Simulation summary

wurtzite GaN, sulfur–vacancy defect pair (SN–VGa), charge 0, spin 1, about C1 symmetry, nucleus: Ga with 4 N at 1.93 to 1.96 Å, 1.93 Å from the atom with the most spin, the lower in isotropic coupling's size of 2 such
functional: PBEsol on HSE06 geometries
remark: the isotropic part lacks core polarization
isotropic ⁶⁹Ga hyperfine coupling a: -39.9 MHz
axial ⁶⁹Ga hyperfine coupling b (A∥ = a + 2b): 0.72 MHz